Crystal  Space group  System  Theory  Result
HfZnSr₂S₅  Cmc2₁  -  r2SCAN + SOC  n_i at 900 K 2.8e+16 cm⁻³
GaIn₂BiS₆  P2₁/m  CB electrons  HSE06 + SOC  Seebeck coefficient at 300 K and a carrier concentration of 1e+18 cm⁻³ -503 uV/K; Seebeck coefficient at 300 K and a carrier concentration of 1e+19 cm⁻³ -308 uV/K; Seebeck coefficient at 300 K and a carrier concentration of 1e+20 cm⁻³ -131 uV/K; Seebeck coefficient at 300 K and a carrier concentration of 1e+21 cm⁻³ -45 uV/K
PdNb₂S₆  C2/m  -  HSE06 + SOC  undoped electrical conductivity over relaxation time at 300 K 4.1 ×10¹⁸ per Ω m s; undoped electrical conductivity over relaxation time at 600 K 11 ×10¹⁸ per Ω m s; undoped electrical conductivity over relaxation time at 900 K 18 ×10¹⁸ per Ω m s
Zn₃Rb₂O₄  C2/c  temp. 300 K  DFT (r2SCAN)  phononic part of the thermal conductivity for heat flow along the crystallographic a axis 2.1 W m⁻¹ K⁻¹; κ_L along b 2.2 W m⁻¹ K⁻¹; c-axis lattice thermal conductivity 3.0 W m⁻¹ K⁻¹